[r²SCAN+rVV10] hydroxylated (101) face of α-cristobalite SiO₂ with 4.9 OH nm⁻² present as single silanols, band of the O-H stretch of weakly hydrogen-bonded OH bonded to Si (mixed with the O-H stretch of weakly hydrogen-bonded OH bonded to Hf and Si; one mode per cell) at the reacting site after the step O-HfBr3* + H → O-HfBr2* + HBr (earlier: HfBr4 binds at O-H and loses Br as HBr), lateral cell size 1.6 nm² (remark: such values missed their lab check in r2SCAN+rVV10; the product may have lower forms; rough for a hydrogen-bonded group): anharmonic frequency (Morse estimate) = 3356 1/cm